Calculated properties

| Compound | Space group | System | Theory | Remark | Result |
|---|---|---|---|---|---|
| InAl3P4 | P-43m | Ta on Al's site, an ordered alloy | DD-RSH-CAM | spin-orbit coupling matters here, and is left out; less sure for a partly filled d or f shell | (2+/1+) double donor level above the valence band 0.63 eV; (2+/1+) double donor level below the conduction band 1.91 eV; (1+/0) donor level above the valence band 1.38 eV; (1+/0) donor level below the conduction band 1.17 eV |
| Pca2₁ HfO₂ with La on 6.25% and W on 3.12% of the cation sites | - | zero stress, single Hf₂₉La₂WO₆₄ SQS, single domain, axis 1 ∥ long axis, axis 3 ∥ P (fluorite reference) | DFT (PBEsol) | not checked against measurements | elastic stiffness C44 85 GPa; elastic stiffness C55 80 GPa; elastic stiffness C66 117 GPa |
| Nb((CH₃)₃CN)(N(CH₃)₂)3 + N₂H₄ → Nb((CH₃)₃CNH)(N(CH₃)₂)3(NH₂NH) (addition, gas phase) | - | - | transition-state theory with Eckart tunneling on ωB97M-V//ωB97X-D3(BJ) | not checked against measurements; may be far slower at low pressure | log10 P_rxn (per collision, T = 100 °C, high-pressure limit) -15.1; log10 P_rxn (per collision, T = 200 °C, high-pressure limit) -13.2; log10 P_rxn (per collision, T = 300 °C, high-pressure limit) -11.9; log10 P_rxn (per collision, T = 400 °C, high-pressure limit) -10.9 |
| amorphous InGaZnO₄ surface with OH at an areal density of 6.9 nm⁻² | - | Si atom (in C4H11O3Si; bonded to 3 O, and to O of the surface) of the adsorbed product of the step O-Si(OEt)3* + H2O → O-Si(OH)(OEt)2* + EtOH (earlier: Si(OEt)4 binds at O-H and loses OEt as EtOH), coverage 0.86 × 10¹⁴ cm⁻² | r2SCAN on r2SCAN+rVV10 geometries | one small patch, and a learned potential made the glass; the surface is metastable, as it has a lower form; the product may have lower forms | Bader charge on Si in the ground state 3.20 e; q_Bader(Si) with the core hole (hole charge included) 3.43 e; extra electrons in the adsorbate's Bader volumes with the core hole relative to the ground state (overestimate of charge transfer) 0.27 |
| hydroxylated monoclinic HfO2(001), with 7.6 bridging OH per nm² | - | B atom (bonded to 3 F, and to O of the surface) of intact adsorbed BF3, coverage 0.95 per nm² | r2SCAN on r2SCAN+rVV10 geometries | - | Bader charge on B in the ground state 2.45 e; q_Bader(B) with the core hole (hole charge included) 2.28 e; extra electrons in the adsorbate's Bader volumes with the core hole relative to the ground state (overestimate of charge transfer) 0.48 |
| wurtzite GaN | P63mc | S on N's site next to a vacancy of Ga, charge -2, Cs symmetry, local vibrational mode: the 2nd highest of 4, in a phonon gap | r2SCAN meta-GGA | its lab check passed, but had no case like this | harmonic isotope shift for ³²S → ³⁴S at the S atom of the defect -5.4 cm-1 |
| dissociation of adsorbed SiH₃Cl into adsorbed SiH₂Cl and H on the Si-terminated C54-TiSi₂(111) surface precovered with 1.7 C₆H₆/nm² | - | slab area 1.82 × 10⁻¹⁴ cm² per cell | harmonic transition-state theory on rev-vdW-DF2 | this method missed its lab check on clean surfaces' barriers | log10 kb (s⁻¹ per site, unit coverages) at 300 °C 8.3; log₁₀ of the reaction probability per gas-surface collision at 300 °C, without blocking by the layer 0.0 |
| C1 N4 Si2 | Aea2 | Ag on the Si site | r2SCAN with HSE06 band edges | less sure for a partly filled d or f shell; the host's gap may be too narrow | (2+/1+) double donor level above the valence band 0.87 eV; (2+/1+) double donor level below the conduction band 4.90 eV; (1+/1-) transition level above the valence band 1.61 eV; (1+/1-) transition level below the conduction band 4.17 eV; (1-/2-) double acceptor level above the valence band 2.45 eV; (1-/2-) double acceptor level below the conduction band 3.32 eV |
| clean Pt(111) single-crystal surface | - | ordered monolayer of the carboxylic acid C11H5F17O2 (R-COOH → RCOO* + ½ H2, R = 1H,1H,2H,2H-perfluorodecyl), coverage 3.75 molecules nm⁻², 1 per surface cell | optB88-vdW on rev-vdW-DF2 geometries | not checked against measurements | SAM formation energy per molecule vs the unfunctionalized surface and gas-phase precursor (negative if exothermic) -1.44 eV |
| (101̄0) face of beta-Si₃N₄ bearing 4.5 NH₂ and 4.5 NH species per square nanometre | - | O atom (in O2; bonded to O; accepting an H bond from N) of reacted O3 (split into H2NO (with NH2 from the slab, with no bond to the surface) and O2 (on Si)), coverage 0.76 × 10¹⁴ cm⁻² | HSE06 ΔSCF on r2SCAN+rVV10 geometries | its lab check passed, but had no case like this; other products may be lower; less sure, as electrons probably drifted into a level that the hole pulls down | EB(O 1s) (adsorbate-free surface E_vac = 0, calibrated to one experimental line) 536.40 eV |
| AlH(CH₃)₂* dissociation to Al(CH₃)₂* and H* on the Al/Ni-terminated NiAl(110) surface at a preadsorbed CH₃ coverage of 5.3 nm⁻² | - | slab area 0.94 × 10⁻¹⁴ cm² per cell | r2SCAN+rVV10//rev-vdW-DF2 | this method puts whole depositions too far uphill | reaction energy with each species adsorbed separately -0.05 eV |
| amorphous Ga-Zn oxide (Ga:Zn = 1:5) | - | Zn atom (bonded to 4 O; 2.37 Å from the defect) at interstitial H (charge -1; as a hydroxyl; nearest metals Zn at 2.4 Å, Zn at 2.4 Å, Zn at 2.5 Å, Ga at 2.6 Å and Zn at 2.8 Å) | HSE06 on r2SCAN geometries | such values missed their lab check; a learned potential made the glass; metals trap two of the electrons, and in HSE06 such forms are almost never as stable as charge +1 | ⁶⁷Zn quadrupole coupling constant (C_Q) 30.0 MHz |
| initially clean Ru(101̄0) after adsorption of 6.5 S atoms per nm² | - | periodic surface cell, 0.92 nm² in area | RPBE//r2SCAN+rVV10 | r2SCAN+rVV10 missed its lab check on level shifts; r2SCAN+rVV10's magnetism here may be an artefact | Φ 4.87 eV; ΔWF vs. unmodified surface 0.31 eV |
| alpha-Al₂O₃ | R3̄c | Cu interstitial paired with N on the O site, charge +2, spin 1, about C1 symmetry, nucleus: Cu with 5 O at 1.93 to 2.01 Å, 1 N at 1.94 Å and 2 Al at 2.26 to 2.28 Å, part of the defect and with the most spin | r2SCAN on HSE06 geometries | transition-metal guests' couplings missed their lab check; much of the isotropic part may be the PAW potential's error; the orbital term is left out, and may be large | ⁶³Cu isotropic hyperfine constant -198 MHz |
| LaF₃ (0001) surface | - | ligand transfer F* + B(NMe2)3 → NMe2* + BF(NMe2)2, which hands NMe2 to a top La atom (originally bonded to 9 F), periodic surface cell, 1.33 nm² in area | rev-vdW-DF2//r2SCAN+rVV10 | not checked against measurements; other bonds change too | E_rxn, isolated reactants to isolated products 1.23 eV; ΔE_rxn (separated reactants → adsorbed products, before desorption) 0.87 eV; energy of the desorbed gaseous product relative to its adsorbed state 0.36 eV |
| quartz (SiO₂) | P3₂21 | Mg on the Si site paired with C on the Si site, ground-state structure at each charge state q | HSE06 hybrid DFT | not checked against measurements | (0/1-) acceptor level above the valence band 2.36 eV |
| non-crystalline Ga-Zn oxide of metal composition Ga:Zn = 5:1 | - | O atom (neighbours Ga at 1.84 Å (which has 4 O), Ga at 1.85 Å (4 O), Zn at 2.10 Å (4 O)), defect-free, melt-quenched sample 2, broadened by 1 eV, energy scale aligned to the experimental peak of ZnO | r2SCAN with half a core hole | not checked against measurements; a learned potential made the glass | O K-edge absorption cross section at the 1st of 3 peaks 1.15 Mb; O K-edge absorption cross section at the 2nd of 3 peaks 1.10 Mb; photoabsorption cross-section σ at the 3rd of 3 O K-edge peaks 0.51 Mb |
| Al1 Os1 | Pm3̄m | bound Ar–vacancy pair, with the vacancy on the Al site,, Ar coordinated by 7 Al and 4 Os, one Os displaced from its lattice site onto the Al sublattice | r2SCAN meta-GGA | rough, from a coarse k-mesh | defect relaxation volume 12.5 Å³ |
| uncovered (110) face of molybdenum | - | band of the C-C stretch of CH bonded to two C and Co (the lower in wavenumber of 2 such; one mode per cell) at the reacting site after the step CoCp(CO)2 → Co(C5H5)(CO)* + CO*, computational cell 1.1 nm² in area | rev-vdW-DF2 | the product may have lower forms | ⟨d⟩ of the stretching bonds 1.433 Å |
| C1 Hf1 | Fm3̄m | Sb dissolved, chemical-potential range limited by precipitation of the pure elements or by vacancies forming spontaneously, without other compounds as competing phases | RPBE on r2SCAN geometries | the same calculation in r2SCAN missed its lab check; this route is in doubt | equilibrium activation energy for diffusion by the Hf vacancy mechanism, relative to its most stable site (Hf-rich limit) 11.42 eV; C-rich equilibrium activation enthalpy of diffusion via V_Hf, with its most stable site as the zero of energy 9.39 eV |
| non-crystalline In-Zn oxide of metal composition In:Zn = 2:1 | - | O atom (bonded to 4 Zn; 3.12 Å from the defect) at an O vacancy (charge 0; the missing O was bonded to 3 In and 1 Zn; nearest metals In at 1.7 Å, In at 2.2 Å, Zn at 2.3 Å, In at 2.7 Å and Zn at 3.4 Å) | HSE06 on r2SCAN geometries | such values missed their lab check; a learned potential made the glass; it may ionize in a larger cell | ¹⁷O NMR quadrupolar coupling parameter C_Q 1.95 MHz |
| (001) face of silicon (2×1 structure, rest of the surface covered with H) | - | band of the rock of GeH3 bonded to Si (mixed with the rock of GeH3 bonded to Ge; motion of the slab's own bonds; 2 modes per cell) at the reacting site after the step Ge2H6(g) → GeH3* + GeH3* (at the two atoms of one dimer (bare Si and bare Ge)), computational cell 2.4 nm² in area | DFT (PBEsol) | the product may have lower forms | harmonic band position averaged over modes with intensities as weights 451 cm-1 |
| aqueous reaction Si(NHSiH₃)₃-NH₂ + NH₂O⁻ (Si–N scission, SiN_x cluster model) | - | explicit solvation by 3 further H2O, 1 mol dm⁻³ etchant, by an associative mechanism | ωB97M-V/SMD//B3LYP-D4 | this method missed its lab check | ΔG(separated reactants → reactant complex) at 25 °C 10.7 kJ mol⁻¹; activation free energy ΔG‡ from the isolated reactants to TS1 at 25 °C (H transfer with formation of the Si-O bond) 57.5 kJ mol⁻¹; ΔG(INT1, adduct) at 25 °C relative to separated reactants 27.7 kJ mol⁻¹; relative Gibbs energy of TS2 (hydrogen transfer, 25 °C, separated reactants as zero) 40.5 kJ mol⁻¹; Gibbs free energy of the second intermediate (adduct) relative to the separated reactants at 25 °C 6.5 kJ mol⁻¹ |
| non-crystalline Ga-Zn oxide of metal composition Ga:Zn = 2:1 | - | O atom (bonded to 2 Ga and 1 Zn; 3.99 Å from the defect) at interstitial H (charge -1; as H on metal; nearest metals Zn at 1.6 Å, Ga at 1.8 Å, Ga at 2.9 Å, Zn at 3.1 Å and Zn at 3.2 Å) | r2SCAN meta-GGA | such values missed their lab check; a learned potential made the glass; usually not the lowest form at this charge | ¹⁷O NMR quadrupolar coupling parameter C_Q -5.04 MHz; quadrupolar asymmetry 0.81 |
| a single Ti adatom on graphene under 3% of biaxial tension | - | - | transition-state theory on rev-vdW-DF2 with r2SCAN+rVV10's prefactor | the same calculation in r2SCAN+rVV10 missed its lab check on barriers; a closer site of lower spin may have been missed | Γ_hop per path in the easiest direction at 25 °C 1900 s⁻¹; Γ_hop per path in the easiest direction at 100 °C 210000 s⁻¹; Γ_hop per path in the easiest direction at 250 °C 4.8e+07 s⁻¹; Γ_hop per path in the easiest direction at 400 °C 9.7e+08 s⁻¹ |
| loss of one Cl atom from adsorbed SiClI₃ to the surface, forming SiI₃* and Cl*, on Si-terminated Mo₅Si₃(110) | - | - | r2SCAN+rVV10//rev-vdW-DF2 | the same calculation in rev-vdW-DF2 missed its lab check | reaction barrier measured from the adsorbed reactant 0.76 eV; transition-state energy relative to the gas-phase reactant -1.69 eV |
| amorphous In-Zn oxide (In:Zn = 1:5) | - | Zn atom (bonded to 5 O at 1.95 to 2.21 Å), defect-free, quenched sample 6 | LAK on r2SCAN geometries | such values missed their lab check; a learned potential made the glass; the sign means little, as η is near 1 | ⁶⁷Zn quadrupole coupling constant (C_Q) 9.2 MHz |
| wurtzite ZnO | - | Na on the Zn site paired with Cu on the Zn site, charge -1, spin 1/2, about Cs symmetry, nucleus: Cu with 4 O at 1.86 to 2.00 Å, part of the defect and with the most spin | PBEsol on HSE06 geometries | - | net unpaired spin inside the atomic Voronoi polyhedron 0.579 electrons |
| Al | Fm3̄m | randomly distributed substitutional Zn on Al sites, defect-to-lattice-site ratio 12.0:100, frozen ions, orientationally averaged | r2SCAN + Kubo-Greenwood on PBEsol geometries | - | residual resistivity ρ0 2.0 μΩ·cm; specific residual resistivity of the defects ρ0/c 0.17 μΩ cm per % of sites |
| gaseous LaCp2H | - | name: bis(cyclopentadienyl)hydridolanthanum | binary-encounter-Bethe (BEB) theory on G0W0 levels//ωB97X-D3(BJ) | not checked against measurements | total cross section for ionization by electron impact at 8 eV 0.00620 Å²; total cross section for ionization by electron impact at 10 eV 1.75 Å²; total cross section for ionization by electron impact at 12 eV 3.93 Å²; total cross section for ionization by electron impact at 15 eV 7.87 Å²; total cross section for ionization by electron impact at 20 eV 14.4 Å²; total cross section for ionization by electron impact at 30 eV 23.4 Å² |
| reaction Ir(MeCp)(cod)* → Ir(MeCp)* + cod* on Ir(211) precovered with 7.7 O per nm² | - | 1.82 nm² cell, cod: 1,5-cyclooctadiene | r2SCAN+rVV10//rev-vdW-DF2 | the same calculation in rev-vdW-DF2 missed its lab check on clean surfaces' barriers; DFT didn't follow the whole path; it binds differently on the clean surface; the clean surface's value is doubtful | coverage-induced shift of the transition-state energy from its clean-surface value, both relative to the gas phase 2.71 eV |
| Cl stripping from SiCl₂N(C(CH₃)(NCH(CH₃)₂))(CH(CH₃)₂)* to SiClN(C(CH₃)(NCH(CH₃)₂))(CH(CH₃)₂)* + Cl* on NiSi(010) with Ni/Si termination (axes b < a < c) | - | - | RPBE//rev-vdW-DF2 | may include a sideways shift of the top layer, which this method favours | reaction barrier measured from the adsorbed reactant 0.21 eV |